{"formula": "NiHf2GeTe5", "sg": "R-3m, rhombohedral", "xc": "r2SCAN+rVV10", "calculated band gap [eV]": 0.0}
{"formula": "TiCoBi", "sg": "F-43m, cubic", "xc": "r2SCAN", "density [g/cm³]": 9.77, "cohesive energy [eV/atom]": 4.17}
{"formula": "MgNiO2", "sg": "R-3m, rhombohedral", "xc": "r2SCAN+U", "shear modulus [GPa]": 121, "Young's modulus [GPa]": 300}
{"formula": "Mg3Co4Ge3", "sg": "P4/nmm, tetragonal", "xc": "r2SCAN", "largest atomic moment [μB]": 2.12, "magnetisation [T]": 0.18, "size of the spin polarisation at Fermi level [%]": 12}
{"formula": "HfCr4", "sg": "P4/nmm, tetragonal", "xc": "r2SCAN+rVV10", "density [g/cm³]": 8.70, "energy above competing phases [meV/atom]": 75, "cohesive energy [eV/atom]": 4.26, "states at Fermi level [per eV per atom]": 0.31}
{"formula": "Ni7Fe10TiO24", "sg": "C2/m", "xc": "r2SCAN", "density [g/cm³]": 5.51, "energy above competing phases [meV/atom]": 82, "cohesive energy [eV/atom]": 5.21}
{"formula": "GeIrO4", "sg": "P21/c, monoclinic", "xc": "r2SCAN", "density [g/cm³]": 9.11, "energy above competing phases [meV/atom]": 10, "cohesive energy [eV/atom]": 5.10, "states at Fermi level [per eV per atom]": 0.25}
{"formula": "yttrium(III) phosphate", "sg": "I41/a, tetragonal", "xc": "r2SCAN", "density [g/cm³]": 4.70, "energy above competing phases [meV/atom]": 67, "cohesive energy [eV/atom]": 6.38, "observed": "YPO4 (I41/amd): density 4.31 g/cm³"}
{"formula": "TaCo3", "sg": "P63/mmc", "xc": "r2SCAN", "density [g/cm³]": 12.54, "energy above competing phases [meV/atom]": 20, "cohesive energy [eV/atom]": 5.62, "states at Fermi level [per eV per atom]": 0.78, "observed": "TaCo3 (α, Cu3Au type, Pm-3m): density 12.25 g/cm³ (X-ray density, metastable phase, X-ray diffraction)"}
{"formula": "IrCdIn", "sg": "C2/c, monoclinic", "xc": "r2SCAN+rVV10", "volume [Å³/atom]": 18}
{"formula": "Mn2Pd3S6", "sg": "R-3m, rhombohedral", "xc": "r2SCAN", "states at Fermi level [per eV per atom]": 0.18}
{"formula": "Al3Sn2F17", "sg": "Cm", "case": "reaction: cathode_Li", "xc": "the RPA on a reaction (on r2SCAN's orbitals, with some energies from r2SCAN)", "remark": "from its rivals and with the correction of another form of a product", "mean voltage with Li down to 1.5 V by the RPA [V]": 3.27}